Crystal & Space group & System & Method & Quadrupole coupling constant C$_{Q}$(²⁷Al) [MHz] & Site spin magnetisation (Voronoi-cell integration) [electrons] \\
\hline
wurtzite AlN & P63mc & C on N's site next to Hf on Al's site, charge +1, spin 1/2, about C3v symmetry, nucleus: Al with 4 N at 1.89 to 1.90 Å, 2.87 Å from the atom with the most spin & DD-PBE0 on HSE06 geometries & 1.77 & -0.001 \\